{"formula": "Ir2CuAl4", "sg": "R-3m", "case": "+1.5% biaxial strain in the (0001) plane", "xc": "DFT-r2SCAN", "out-of-plane strain ε_⊥ for the (0001) orientation [%]": -0.973}
{"formula": "V3Nb", "sg": "No. 129", "xc": "HISS+SOC", "remark": "doubtful: it relaxed to a cell whose proportions differ from the given one's by over 8%", "density of states within about 0.2 eV of the Fermi energy [states/eV per atom]": 0.800}
{"formula": "UO2Br", "sg": "No. 63", "case": "+2.4% uniaxial strain along [100]", "xc": "LDA+U+SOC", "largest local spin magnetic moment μ_spin [μ_B]": 0.302, "maximum on-site orbital magnetic moment (absolute value) [μ_B]": 0.679}
{"formula": "Cd6SSe4Te", "sg": "No. 156", "xc": "Stillinger-Weber (force field)", "bulk modulus [GPa]": 52}
{"formula": "In2AlPAs2", "sg": "P3m1", "xc": "DFT-r2SCAN", "computed lowest direct band-gap energy E_dir [eV]": 0.880}
{"formula": "MnCaSb2", "sg": "No. 129", "xc": "DFT-PBEsol", "average volume per atom [Å3/atom]": 24}
{"formula": "Sn2Cd4S3Te3", "sg": "No. 156", "xc": "DFT-r2SCAN", "formation energy from the elements [eV/atom]": -0.4}
{"formula": "GaAlSe2Te", "sg": "No. 160", "xc": "r²SCAN+D3(BJ)", "average volume per atom [Å3/atom]": 25}
{"formula": "CaInBr3", "sg": "R3m", "xc": "DFT-HSE06", "bulk modulus [GPa]": 17}
{"formula": "copper disulfide", "sg": "No. 166", "observed": "CuS2 (pyrite, Pa-3): band gap 0 eV (a metal, no gap)", "xc": "r²SCAN+D3(BJ)", "computed bandgap energy [eV]": 0.0}
{"formula": "Ni3Pt3Fe", "sg": "No. 160", "xc": "PET-OMat-S (machine-learned potential)", "lowest zone-center optical phonon frequency (negative if imaginary) [cm⁻¹]": 40.11}
{"formula": "SiO2", "sg": "P21/c", "case": "-3% biaxial strain in the (001) plane", "observed": "unstrained SiO2 (quartz, P3121): band gap 9.0 eV (approximate)", "xc": "DFT-PBEsol", "computed bandgap energy [eV]": 5.8}
{"formula": "Ga5Ni2RhRu2", "sg": "No. 166", "case": "+0.5% uniaxial strain along [0001]", "xc": "PET-OMat-S (machine-learned potential)", "strain energy [meV atom⁻¹]": 0.191, "uniaxial stress (tension positive) [GPa]": 0.912}
{"formula": "K4Li2AlGaP4", "sg": "I222", "case": "at 2 GPa", "xc": "DFT-HSE06", "electron effective mass [m_e]": 0.69}
{"formula": "CoMo4Nb", "sg": "No. 216", "xc": "DFT-HSE06", "remark": "not the ground state", "density of states within about 0.2 eV of the Fermi energy [states/eV per atom]": 0.515, "near-E_F spin polarization [%]": 3.80, "largest local spin magnetic moment μ_spin [μ_B]": 2.599}
{"formula": "Ca2IrNi3P4", "sg": "P-4m2", "xc": "PET-OMat-S (machine-learned potential)", "average volume per atom [Å3/atom]": 15}
{"formula": "A15 Mo3Al", "sg": "Pm-3n", "case": "-1% uniaxial strain along [111]", "xc": "EAM (force field)", "strain energy [meV atom⁻¹]": 1.165, "uniaxial stress (tension positive) [GPa]": -2.250}
{"formula": "BaCaAsBr", "sg": "R-3m", "xc": "SevenNet-0 (machine-learned potential)", "average volume per atom [Å3/atom]": 36}
{"formula": "Ca3BaS4", "sg": "No. 65", "xc": "DD-PBE0", "computed lowest direct band-gap energy E_dir [eV]": 3.543}
{"formula": "C3H3IN2O3", "sg": "No. 11", "xc": "DFT (LDA)", "electron effective mass [m_e]": 4.90}
{"formula": "Mo3Se4Te2", "sg": "P3m1", "case": "at 3 GPa", "xc": "rev-vdW-DF2", "average volume per atom [Å3/atom]": 21}
{"formula": "BiZr2As", "sg": "No. 166", "xc": "DFT-r2SCAN", "C13 [GPa]": 78.68, "C33 [GPa]": 158.8, "C44 [GPa]": 77.53, "ν_VRH": 0.276, "longitudinal sound velocity v_l (polycrystalline) [km s⁻¹]": 4.555, "speed of sound (shear waves, polycrystal) [km s⁻¹]": 2.532}
{"formula": "Zr2Ta3CN4", "sg": "No. 156", "xc": "DFT-PBEsol", "C33 [GPa]": 750.0, "C44 [GPa]": 130.4, "ν_VRH": 0.249, "longitudinal sound velocity v_l (polycrystalline) [km s⁻¹]": 6.729, "speed of sound (shear waves, polycrystal) [km s⁻¹]": 3.889, "θ_D from the mean sound velocity [K]": 572.9}
{"formula": "VTi2Si2", "sg": "No. 127", "xc": "DFT-r2SCAN", "average volume per atom [Å3/atom]": 14}
{"formula": "CdPb3SeTe3", "sg": "No. 8", "case": "at 6 GPa", "xc": "DFT-HSE06", "cell parameter a [Å]": 14.26, "unit cell dimension b [Å]": 4.320, "c [Å]": 7.489, "ρ_calc [g/cm³]": 8.728, "average nearest-neighbor distance [Å]": 2.959, "minimum first-shell distance around Cd [Å]": 2.841}
{"formula": "CdCa3S4", "sg": "No. 47", "xc": "r²SCANh", "optical absorption threshold at 10 per micron [eV]": 4.209, "R(589 nm) [%]": 16.24, "refractive index at a wavelength of 589 nm": 2.350, "imaginary part of the refractive index at 589 nm": 0.000, "refractive index at a wavelength of 193 nm": 2.748, "imaginary part of the refractive index at 193 nm": 1.587}
{"formula": "ZrHf3Se3Te5", "sg": "No. 156", "xc": "rev-vdW-DF2", "average volume per atom [Å3/atom]": 28}
{"formula": "NbSn3Se6Te2", "sg": "P3m1", "xc": "r²SCAN+D3(BJ)", "density of states within about 0.4 eV of the Fermi energy [states/eV per atom]": 0.575}
{"formula": "Cr4N", "sg": "No. 221", "xc": "DFT-r2SCAN", "lowest zone-center optical phonon frequency (negative if imaginary) [cm⁻¹]": -91.95}
{"formula": "Fe13Co2", "sg": "C2/m", "xc": "DFT-PBEsol", "computed bandgap energy [eV]": 0.0}
{"formula": "Zr2Fe2GeSb", "sg": "I-42d", "case": "no spin", "xc": "DFT-PBEsol", "average volume per atom [Å3/atom]": 18}
{"formula": "CClP", "sg": "No. 107", "case": "at 1.5 GPa", "xc": "PBEsol+D3(BJ)", "electron effective mass [m_e]": 0.82}